| Formula | Case | Method | Remark | Core-level Ru 3d5/2 binding energy (from the Fermi level, calibrated to one measured line) [eV] | Core-level Ru 3d5/2 binding-energy shift (relative to the substrate's own line) [eV] | Initial-state part of the Ru 3d5/2 shift (relative to the substrate's own line) [eV] | Final-state (screening) part of the Ru 3d5/2 shift (relative to the substrate's own line) [eV] |
|---|---|---|---|---|---|---|---|
| Ru(0001) surface with a 1/4 ML p(2×2) oxygen adlayer in hcp hollow sites | surface Ru atom (bonded to O and 9 Ru, and to N of the adsorbate; 0.9 Å below the adsorbate-free surface's top heavy atom; one of 2 alike) beside intact adsorbed Ti(NMe2)4, adsorbed at a surface density of 0.99 × 10¹⁴ per cm² | r²SCAN ΔSCF on r²SCAN+rVV10 geometries | its lab check passed, but had no case like this | 280.18 | 0.18 | 0.18 | 0.00 |